{"compound": "β-Si3N4 (0001) surface with NH2 and NH densities of 6.0 and 6.0 nm⁻², respectively", "system": "reaction N-SiH(NMe2)2* + NH3 → N-SiH(NH2)(NMe2)* + HNMe2 (co-reactant's ligand exchange; following N-H* + SiH(NMe2)3 → N-SiH(NMe2)2* + HNMe2; the grafted Si is bonded to one NH of the surface), 1.50 nm² surface cell", "method": "RPBE//r²SCAN+rVV10", "remark": "not checked against measurements", "precursor-state adsorption energy before reaction (negative = bound) [eV]": -0.01, "energy change on going from the separated reactants to the separated products [eV]": -0.21, "ΔE_rxn from the separated reactants to the separated products, at the most favourable site found [eV]": -0.32, "reaction energy from separated reactants to adsorbed products, before desorption [eV]": -0.01, "energy cost of desorbing the gaseous product from the surface [eV]": -0.20}
{"compound": "W substituting for one Si atom at a depth of 4.5 Å in Mo/Si-terminated tetragonal MoSi2(110)", "method": "rev-vdW-DF2", "signed vertical distance of W above the clean slab's top atoms [Å]": -4.30, "distance of W from the ideal lattice position [Å]": 0.25, "W–Mo nearest-neighbour distance [Å]": 2.52, "W–Si nearest-neighbour distance [Å]": 2.58, "net charge on tungsten (Bader partitioning) [e]": 0.29, "maximum displacement of the host atoms [Å]": 0.16}
{"compound": "amorphous-phase InGaZnO4", "system": "Ga atom (with a share of the trapped electrons; neighbours O at 1.86, 1.86 and 1.94 Å; nearest metal Ga at 2.46 Å; 3.51 Å from the defect) at an O vacancy holding one H (charge -1; as H on metal; the missing O was bonded to 2 In and 2 Zn; nearest metals In at 2.0 Å, Zn at 2.0 Å, In at 2.5 Å, Zn at 2.8 Å and Ga at 3.6 Å)", "method": "HSE06 ΔSCF on r²SCAN geometries", "remark": "not checked against measurements; a learned potential made the glass; it may ionize in a larger cell; metals trap two of the electrons, and in HSE06 such forms are almost never as stable as charge +1; without the cell's charged background, about 0.2 eV higher per unit of positive charge", "Ga 2p binding energy relative to the average for gallium in the defect-free film [eV]": -1.15}
{"compound": "hydroxylated alpha-phase Al2O3 (0001) with 15.3 × 10¹⁴ bridging OH groups per cm²", "system": "S atom (in CH3O3S, which has no bond to the surface; bonded to 3 O and C; accepting an H bond from O) of reacted MeSO3H (split into CH3O3S (with no bond to the surface) and H (on O)), coverage 0.73 × 10¹⁴ cm⁻²", "method": "HSE06 ΔSCF on r²SCAN+rVV10 geometries", "remark": "its lab check passed, but had no case like this; other products may be lower", "BE(S 2p3/2) relative to E_vac of the surface prior to adsorption (single-line experimental calibration) [eV]": 172.53}
{"compound": "oxygen interstitial near the heterointerface of an amorphous SiO2 film on amorphous InGaZnO4", "system": "3.2 Å into the amorphous InGaZnO4 from interface 2, bonded to 2 In + 1 O at charge +1, bonded to 3 In + 1 Zn at charge -2", "method": "TASK", "remark": "one site in one model; includes a wider rearrangement of the stack; the same calculation in HSE06 missed its lab check", "(0/-2) charge transition level above the VBM of amorphous InGaZnO4 [eV]": 1.35}
{"compound": "F⁻ + GeHF2⁺ ion-pair channel of gas-phase GeHF3 under electron impact", "method": "r²SCAN-D4//ωB97X-D3(BJ)", "remark": "not checked against measurements", "0 K thermochemical limit for the reaction [eV]": 11.17}
{"compound": "the gas-phase ion-pair formation e⁻ + RuH(PF3) → RuH⁺ + PF3⁻ + e⁻", "method": "r²SCAN-D4//ωB97X-D3(BJ)", "remark": "not checked against measurements; a ground state's spin is unsure", "0 K thermochemical limit for the reaction [eV]": 10.75}
{"compound": "the gas-phase dissociation MoMeF⁻ → MoF + CH3⁻", "method": "ωB97M-V//ωB97X-D3(BJ)", "remark": "not checked against measurements; a ground state's spin is unsure", "fragmentation energy at 0 K [eV]": 3.31}